Calculated properties

Calculations on reconstructed clean C54-TiSi₂(001) after adsorption of 11.5 I per nm² (1.57 nm² cell) with r2SCAN+rVV10 (remark: a rebuilt layer, which a real surface needn't reach; from a provisional projection) yield an average ICOHP of uncleaved titanium–silicon back bonds before the surface is modified (raised surface Ti with 3 added I attached) of -2.12 eV and a mean ICOHP of unbroken Ti–Si backbonds after surface modification (lifted surface Ti bound to 3 added I) of -2.40 eV. Calculations on (2×1)-reconstructed Si(100) with one Br on every dimer atom after Br→F exchange of 6.8 per nm² (1.18 nm² cell) with r2SCAN+rVV10 (remark: from a provisional projection) yield a baseline mean ICOHP per surviving Si–Si back bond, prior to modification, surface Si that goes on to bond 1 added F of -5.28 eV and a final-state average ICOHP of the unbroken back bonds to Si of surface Si atoms having 1 added F neighbors of -5.50 eV.